We ran DFT-HSE06 on Sb on Si's site in 3C-SiC (space group F-43m) (with the pure elements as reservoirs) (remark: not checked against measurements) and found that its defect formation energy at mid-gap is 3.08 eV, its energetically most favorable charge state, Fermi level halfway between VBM and CBM is 1 e and its E_f(q = +1, EF = E_VBM) is 1.96 eV.

We ran rev-vdW-DF2 with HSE06 band edges on the As_Hf defect in ordered Hf0.5Zr0.5O2 (space group Cmmm, no. 65) (with the pure elements as reservoirs) (remark: not checked against measurements) and found that its defect formation energy at mid-gap is 7.68 eV and its energetically most favorable charge state, Fermi level halfway between VBM and CBM is -1 e.

When the Y_Zn defect in ZnInGaO4 (space group R3m, no. 160) (with the pure elements as reservoirs) is calculated with r2SCAN with HSE06 band edges (remark: not checked against measurements), the defect formation energy at mid-gap is -5.50 eV and the energetically most favorable charge state, Fermi level halfway between VBM and CBM is 1 e.

When Zr on Ba's site in tetragonal BaTiO3 (space group P4mm) (with the pure elements as reservoirs) is calculated with rev-vdW-DF2 with HSE06 band edges (remark: the perfect host is probably unstable at 0 K; not checked against measurements), the defect formation energy at mid-gap is -1.20 eV and the energetically most favorable charge state, Fermi level halfway between VBM and CBM is 2 e.

We ran r2SCAN with HSE06 band edges on S on Ge's site in diamond-cubic Ge (space group Fd-3m) (with the pure elements as reservoirs) (remark: an unsure finite-size correction; not checked against measurements) and found that its defect formation energy at mid-gap is 1.47 eV and its energetically most favorable charge state, Fermi level halfway between VBM and CBM is 1 e.

When the Ge_Mg defect in MgO (with the pure elements as reservoirs) is calculated with rev-vdW-DF2 with HSE06 band edges (remark: not checked against measurements), the defect formation energy at mid-gap is 4.43 eV and the energetically most favorable charge state, Fermi level halfway between VBM and CBM is 2 e.

When the Ag_Al defect in AlN (with the pure elements as reservoirs) is calculated with rev-vdW-DF2 with HSE06 band edges (remark: not converged with the cell's size; not checked against measurements), the defect formation energy at mid-gap is 7.06 eV and the energetically most favorable charge state, Fermi level halfway between VBM and CBM is -2 e.